DFT results

r2SCAN molecular dynamics predicts that the Mo primary knock-on atom (PKA) in MoS2 (2H polytype, bonded to 6 S, 150-atom cell at 0 K, at r2SCAN+rVV10's lattice, kicked along [-0.32 1 -0.68 -0.47], 16° from pointing at a bonded neighbour, on a line that passes 0.7 Å from the S atom 2.3 Å ahead, one trajectory after a recoil of 22.6 eV) has a potential energy relative to the perfect crystal at 766.52 fs of 13.16 eV and a potential energy relative to the perfect crystal at 1146.71 fs of 9.71 eV.